Simulation summary

formula; case; functional; remark; result
atomic H adsorbed on Mo(321) precovered with 16.2 Si per nm²; 1.11 nm² cell; optB88-vdW//rev-vdW-DF2; the same calculation in rev-vdW-DF2 missed its lab check on clean surfaces; "formation energy relative to H2(g) -0.18 eV; weakening of adsorption relative to the clean surface (positive if weaker) 0.58 eV"
self-trapped holes (a peroxide at charge +2) in amorphous In-Ga-Zn oxide (In:Ga:Zn = 1:1:2); on atoms within a few Å of an O site at the top of the valence band, originally bonded to Zn at 1.93 Å, In at 2.13 Å, Zn at 2.15 Å, In at 2.45 Å, Fermi level at the conduction band minimum, against the perfect film; HSE06 (relaxed in HSE06); "a learned potential made the glass; not checked against measurements, and a related check on crystals missed; one site in one model; includes a lasting rearrangement of the glass"; E_f (q = +2) 4.06 eV
CCHCHCHC* on Ni(111); -; RPBE//rev-vdW-DF2; the same calculation in rev-vdW-DF2 missed its lab check; formation energy relative to CH4(g) and H2(g) 6.68 eV
C2/Mo3Si(110) (Si-terminated); -; r2SCAN+rVV10//rev-vdW-DF2; the same calculation in rev-vdW-DF2 missed its lab check; formation energy relative to CH4(g) and H2(g) 3.80 eV
CH3C(CH3)NC on Ni/Si-terminated NiSi(111); -; r2SCAN+rVV10//rev-vdW-DF2; the same calculation in rev-vdW-DF2 missed its lab check; formation energy w.r.t. CH4(g) + NH3(g) + H2(g) 4.00 eV
BNB adsorbed on Ru(0001); -; RPBE//rev-vdW-DF2; the same calculation in rev-vdW-DF2 missed its lab check; formation energy w.r.t. BH3(g) + NH3(g) + H2(g) -2.07 eV
adsorbed MoO(OH)Cl2 on silicon-terminated MoSi2(10-11) (hexagonal polymorph); -; r2SCAN+rVV10//rev-vdW-DF2; "the same calculation in rev-vdW-DF2 missed its lab check; some starts fell apart, so it may be short-lived"; formation energy referenced to solid Mo and gas-phase HCl, H2O and H2 -3.86 eV
substitutional Ti on an Hf site near the amorphous HfO2/amorphous SiO2 interface; 0.4 Å into the amorphous HfO2 from interface 2, at a site bonded to 7 O, Fermi level at the VBM of amorphous HfO2, against hcp Ti and hcp Hf; HISS; "one site in one model; not converged with the cell's size; a hybrid's energy for a metal is a doubtful reference; not checked against measurements"; E_f (q = -1) 4.98 eV